Calculated properties

pristine (-111) facet of m-HfO2, Cl atom (in Cl3Zr; bonded to Zr, and to Hf of the surface; one of 2 alike) of the adsorbed product of the step ZrCl4 → ZrCl3* + Cl*, areal coverage of 0.76 per square nanometer | HSE06 ΔSCF on r2SCAN+rVV10 geometries (remark: its lab check passed, but had no case like this; the product may have lower forms) | Cl 2p3/2 core ionization energy (relative to the vacuum level of the surface with no adsorbate, calibrated using one experimental peak): 204.49 eV
bare Ta(110) slab, Cl atom (bonded to 3 Ta of the surface) of reacted AlMe2Cl (split into C2H5Al (on Ta), H (on Ta) and Cl (on Ta)), areal coverage of 0.81 per square nanometer | RPBE ΔSCF on r2SCAN+rVV10 geometries (remark: its lab check passed, but had no case like this; other products may be lower) | Cl 2p3/2 binding energy (referenced to the Fermi level, calibrated to one measured line): 199.76 eV
a-SiO2-coated a-InGaZnO4, added Cl atom (bonded to 1 Zn at 2.38 Å, 1 Ga at 2.39 Å and 1 In at 2.49 Å; 3.3 Å into the amorphous InGaZnO4 from the interface) at an O vacancy with added Cl (charge +1; 3.3 Å into the amorphous InGaZnO4 from the interface) in a stack | r2SCAN ΔSCF on HSE06 geometries (remark: atoms' shifts narrowly missed their lab check; one small model of the interface; includes a wider rearrangement of the stack) | Cl 2p3/2 core-level binding energy referenced to the a-InGaZnO4 VBM (calibrated against one experimental line): 197.84 eV
hydroxylated α-Al2O3(0001), with 15.3 bridging OH per nm², Cl atom (in Cl5Ga2; bonded to 2 Ga) of the adsorbed product of the step O-H* + Ga2Cl6 → O-Ga2Cl5* + HCl, coverage 0.73 per nm² | r2SCAN ΔSCF on r2SCAN+rVV10 geometries (remark: its lab check passed, but had no case like this; the product may have lower forms) | Cl 2p3/2 core ionization energy (relative to the vacuum level of the surface with no adsorbate, calibrated using one experimental peak): 203.11 eV
α-cristobalite SiO2(101) with 4.9 single silanols per nm², Cl atom (bonded to Al; accepting 2 H bonds from O) of intact adsorbed [AlMe2Cl]2, coverage 0.61 per nm² | r2SCAN ΔSCF on r2SCAN+rVV10 geometries (remark: its lab check passed, but had no case like this; partly dissociated, with a bond stretched by over 18%) | Cl 2p3/2 core ionization energy (relative to the vacuum level of the surface with no adsorbate, calibrated using one experimental peak): 204.76 eV
H/Si(111) (1 ML, one H on each top Si), Cl atom (bonded to Si of the surface) of reacted SOCl2 (split into ClOS (on Si) and Cl (on Si)), areal coverage of 0.87 per square nanometer | PBEsol ΔSCF on r2SCAN+rVV10 geometries (remark: its lab check passed, but had no case like this; other products may be lower) | Cl 2p3/2 core ionization energy (relative to the vacuum level of the surface with no adsorbate, calibrated using one experimental peak): 204.00 eV
pristine NiAl(110), Cl atom (bonded to W) of intact adsorbed WCl6, areal coverage of 1.08 per square nanometer | RPBE ΔSCF on r2SCAN+rVV10 geometries (remark: its lab check passed, but had no case like this; partly dissociated, with a bond stretched by over 18%; may be in another magnetic state; at best metastable, as a reacted form is lower; a charge-transfer final state, so the main line may lie higher) | Cl 2p3/2 binding energy (referenced to the Fermi level, calibrated to one measured line): 197.57 eV
hydroxylated (001) face of anatase-phase TiO2 bearing 4.7 terminal OH groups per square nanometer, Cl atom (in Cl3Si; bonded to Si; one of 3 alike) of the adsorbed product of the step O-H* + SiCl4 → O-SiCl3* + HCl, areal coverage of 0.78 per square nanometer | HSE06 ΔSCF on r2SCAN+rVV10 geometries (remark: its lab check passed, but had no case like this; the real surface's full reconstruction is left out; the product may have lower forms) | Cl 2p3/2 core ionization energy (relative to the vacuum level of the surface with no adsorbate, calibrated using one experimental peak): 205.61 eV
wurtzite ZnO(10-10) fluorinated to 11.9 F/nm², Cl atom (in AlCl2; bonded to Al; Cl-Al 2.08 Å) of reacted AlCl3 (split into AlCl2 (on F and O) and Cl (on Zn)), areal coverage of 0.75 per square nanometer | PBEsol ΔSCF on r2SCAN+rVV10 geometries (remark: its lab check passed, but had no case like this; the surface is metastable, as it has a lower form; other products may be lower) | Cl 2p3/2 core ionization energy (relative to the vacuum level of the surface with no adsorbate, calibrated using one experimental peak): 205.04 eV
bare Ru(0001) slab, Cl atom (bonded to P, and to Ru of the surface; one of 2 alike) of intact adsorbed PCl3, areal coverage of 0.99 per square nanometer | PBEsol ΔSCF on r2SCAN+rVV10 geometries (remark: its lab check passed, but had no case like this; at best metastable, as a reacted form is lower) | Cl 2p3/2 binding energy (referenced to the Fermi level, calibrated to one measured line): 199.00 eV
clean CoSi2(111) surface with Si–Co–Si trilayer termination, Cl atom (bonded to Si of the surface; one of 2 alike) of reacted PCl3 (split into P (on Co and Si), 2 × Cl (on Si) and Cl (on Co and Si)), areal coverage of 0.91 per square nanometer | RPBE ΔSCF on r2SCAN+rVV10 geometries (remark: its lab check passed, but had no case like this; other products may be lower) | Cl 2p3/2 binding energy (referenced to the Fermi level, calibrated to one measured line): 198.38 eV
bare Rh(111), Cl atom (in Cl2MoO; bonded to Mo) of reacted MoOCl4 (split into Cl2MoO (on Rh) and 2 × Cl (on Rh)), coverage 1.01 per nm² | RPBE ΔSCF on r2SCAN+rVV10 geometries (remark: its lab check passed, but had no case like this; other products may be lower) | Cl 2p3/2 binding energy (referenced to the Fermi level, calibrated to one measured line): 198.24 eV
bare Pd(111), Cl atom (bonded to 3 Pd of the surface; one of 2 alike) of reacted Si2Cl6 (split into Cl3Si (on Pd), 2 × Cl (on Pd) and ClSi (on Pd)), coverage 0.95 per nm² | PBEsol ΔSCF on r2SCAN+rVV10 geometries (remark: its lab check passed, but had no case like this; other products may be lower) | Cl 2p3/2 binding energy (referenced to the Fermi level, calibrated to one measured line): 198.03 eV
pristine (-111) facet of m-ZrO2, Cl atom (in Cl5W; bonded to W, and to Zr of the surface; one of 2 alike) of reacted WCl6 (split into Cl5W (on O and Zr) and Cl (on Zr)), areal coverage of 0.75 per square nanometer | HSE06 ΔSCF on r2SCAN+rVV10 geometries (remark: its lab check passed, but had no case like this; other products may be lower; less sure, as electrons probably drifted into a level that the hole pulls down) | Cl 2p3/2 core ionization energy (relative to the vacuum level of the surface with no adsorbate, calibrated using one experimental peak): 204.52 eV
Cl/Si0.5Ge0.5(100)-(2×1) with two Cl per dimer, one on each atom, surface Cl atom (bonded to In of the adsorbate; 1.5 Å above the adsorbate-free surface's top heavy atom) beside reacted InMe3 (split into CH3ClIn (with Cl from the slab, on Si) and C2H6 (with no bond to the surface)), areal coverage of 0.82 per square nanometer | PBEsol ΔSCF on r2SCAN+rVV10 geometries (remark: its lab check passed, but had no case like this; one random arrangement of the alloy; other products may be lower) | Cl 2p3/2 core ionization energy (relative to the vacuum level of the surface with no adsorbate, calibrated using one experimental peak): 203.28 eV
bare h-La2O3(0001), Cl atom (in Cl2HSi; bonded to Si, and to La of the surface; one of 2 alike) of reacted SiHCl3 (split into Cl2HSi (on La and O) and Cl (on La)), areal coverage of 0.83 per square nanometer | HSE06 ΔSCF on r2SCAN+rVV10 geometries (remark: its lab check passed, but had no case like this; other products may be lower; a little less sure, as it converged slowly) | Cl 2p3/2 core ionization energy (relative to the vacuum level of the surface with no adsorbate, calibrated using one experimental peak): 204.77 eV